R3m InGaZnO4 with 11.1% of the Zn atoms replaced by W (1.4×10²¹ cm⁻³), non-SOC calculation, crystal with distinct Ga and Zn layers, ordered array of charge-neutral dopants, local symmetry C_s, undoped lattice constants from r2SCAN
functional: HSE06 on r2SCAN geometries
remark: not checked against measurements
net magnetisation per impurity atom: 2.01 μB
site-projected magnetic moment of W: 1.53 μB
magnetic moment on the atoms neighboring W: 0.11 μB